Computed values

ScInAlGaN4 [Cm]
functional: DFT-PBEsol
remark: doubtful: the cell and its end members may not have kept one structure
E_mix (ref. ScInAl2N4 and ScInGa2N4, both Cm): 1.721 meV per atom